Computed values

According to PET-MAD, anharmonic (SCPH), on a structure that the potential relaxed and DFT didn't, Bi4CaS7 [Cm, No. 8] (temperature: 300) has a minimum static SCPH frequency in the supercell at 300 K with a machine-learning interatomic potential of -4 1/cm, a static ω of the softest cell-doubling phonon (T = 300 K, SCPH, ML potential) of -4 1/cm, a lowest static optical phonon frequency at Γ, if that mode is polar (SCPH, ML potential, 300 K) of 17 1/cm, an anharmonicity score σ^A with quantum zero-point fluctuations at 300 K from SCPH using an MLIP of 0.30, a vibrational free energy at 300 K from SCPH with a machine-learned potential of -36.8 meV atom⁻¹ and an anharmonicity score at 300 K for classical nuclei from SCPH with an ML potential of 0.30. According to PET-OMAD, anharmonic (SCPH), on a structure that the potential relaxed and DFT didn't, Au2CuAsO4 [P1, No. 1] (temperature: 300) has a minimum static SCPH frequency in the supercell at 300 K with a machine-learning interatomic potential of -16 1/cm, a static ω of the softest cell-doubling phonon (T = 300 K, SCPH, ML potential) of -16 1/cm, a lowest static optical phonon frequency at Γ, if that mode is polar (SCPH, ML potential, 300 K) of 49 1/cm, an anharmonicity score σ^A with quantum zero-point fluctuations at 300 K from SCPH using an MLIP of 0.338 and an anharmonicity score at 300 K for classical nuclei from SCPH with an ML potential of 0.36. At the PET-MAD, anharmonic (SCPH), on a structure that the potential relaxed and DFT didn't level, Ga3LaB4O12 [R32, No. 155] (temperature: 300) shows a minimum static SCPH frequency in the supercell at 300 K with a machine-learning interatomic potential of 24 1/cm, a static ω of the softest cell-doubling phonon (T = 300 K, SCPH, ML potential) of 50 1/cm, a lowest static optical phonon frequency at Γ, if that mode is polar (SCPH, ML potential, 300 K) of 24 1/cm, an anharmonicity score σ^A with quantum zero-point fluctuations at 300 K from SCPH using an MLIP of 0.22, a vibrational free energy at 300 K from SCPH with a machine-learned potential of 77.1 meV atom⁻¹ and a dynamical stabilization temperature (SCPH, machine-learned potential) of 0.0 K. At the PET-MAD, anharmonic (SCPH), on a structure that the potential relaxed and DFT didn't level, Ba5Si8O21 [C2/c] (temperature: 300) shows a minimum static SCPH frequency in the supercell at 300 K with a machine-learning interatomic potential of -30 1/cm, a lowest static optical phonon frequency at Γ, if that mode is polar (SCPH, ML potential, 300 K) of -30 1/cm, an anharmonicity score σ^A with quantum zero-point fluctuations at 300 K from SCPH using an MLIP of 0.22 and an anharmonicity score at 300 K for classical nuclei from SCPH with an ML potential of 0.21. At the PET-OMat, anharmonic (SCPH), on a structure that the potential relaxed and DFT didn't level, Ti2In2O7 [C2/m, No. 12] (temperature: 300) shows a minimum static SCPH frequency in the supercell at 300 K with a machine-learning interatomic potential of 57 1/cm, a static ω of the softest cell-doubling phonon (T = 300 K, SCPH, ML potential) of 57 1/cm, an anharmonicity score σ^A with quantum zero-point fluctuations at 300 K from SCPH using an MLIP of 0.226, a vibrational free energy at 300 K from SCPH with a machine-learned potential of 35.7 meV atom⁻¹, a dynamical stabilization temperature (SCPH, machine-learned potential) of 0.0 K and an anharmonicity score at 300 K for classical nuclei from SCPH with an ML potential of 0.22. According to PET-MAD, anharmonic (SCPH), on a structure that the potential relaxed and DFT didn't, WScC2 [R-3m, No. 166] (temperature: 300) has a minimum static SCPH frequency in the supercell at 300 K with a machine-learning interatomic potential of 64 1/cm, a static ω of the softest cell-doubling phonon (T = 300 K, SCPH, ML potential) of 67 1/cm, an anharmonicity score σ^A with quantum zero-point fluctuations at 300 K from SCPH using an MLIP of 0.23, a vibrational free energy at 300 K from SCPH with a machine-learned potential of 39.4 meV atom⁻¹, a dynamical stabilization temperature (SCPH, machine-learned potential) of 0.0 K and an anharmonicity score at 300 K for classical nuclei from SCPH with an ML potential of 0.23. According to PET-OMAD, anharmonic (SCPH), on a structure that the potential relaxed and DFT didn't, AlSr3O4F [I4/mcm, No. 140] (temperature: 300) has a minimum static SCPH frequency in the supercell at 300 K with a machine-learning interatomic potential of 33 1/cm, a static ω of the softest cell-doubling phonon (T = 300 K, SCPH, ML potential) of 33 1/cm, an anharmonicity score σ^A with quantum zero-point fluctuations at 300 K from SCPH using an MLIP of 0.23, a vibrational free energy at 300 K from SCPH with a machine-learned potential of 16.8 meV atom⁻¹, a dynamical stabilization temperature (SCPH, machine-learned potential) of 0.0 K and an anharmonicity score at 300 K for classical nuclei from SCPH with an ML potential of 0.22.